DFT results

When PtAu (P6̄m2, hexagonal) is calculated with PBEsol, the volume is 16.0 Å³/atom.
When V(Sb)× in Sb₃As (R3̄m, rhombohedral) (in-plane strain: +1.5% biaxial, plane: (0001), cell size: 32 atoms, μ_As at the As-rich limit) is calculated with optB88-vdW (remark: doubtful: it includes the strain energy of another functional's geometry), the defect formation energy is 1.44 eV.
We ran PBEsol on the (10-10) surface of wurtzite InAs (P63mc) (14.9 Å film) and found that its mean distance to the nearest neighbour is 2.611 Å, its distance between the film's outermost nuclei is 12.99 Å and its shortest distance between two atoms is 2.550 Å.
We ran r2SCAN on an ε-In₂S₃(101̄1) slab (thickness t = 8.2 Å) (remark: doubtful: it includes the strain energy of another functional's geometry) and found that its surface energy is 0.18 J/m2.